Within r²SCAN+rVV10, an I atom (bonded to Si; accepting an H bond from O; one of 3 alike) of intact adsorbed SiI4 on amorphous Al<sub>2</sub>O<sub>3</sub> bearing 7.2 OH groups per square nanometer (areal coverage of 0.90 per square nanometer) (remark: one small patch, and a learned potential made the glass; the surface is metastable, as it has a lower form; at best metastable, as a reacted form is lower) is found to have a r(I-Si) of 2.54 angstrom, a H···acceptor distance of the hydrogen bond accepted from O of 2.76 angstrom and a perpendicular height above the outermost heavy atom of the adsorbate-free substrate of 1.0 angstrom.
An I atom (bonded to Si) of intact adsorbed SiH2I2 on clean Si-Co-Si trilayer-terminated CoSi<sub>2</sub>(111) (areal coverage of 0.91 per square nanometer) was studied in r²SCAN+rVV10 (remark: at best metastable, as a reacted form is lower), where its r(I-Si) equals 2.42 angstrom and its perpendicular height above the outermost heavy atom of the adsorbate-free substrate equals 3.6 angstrom.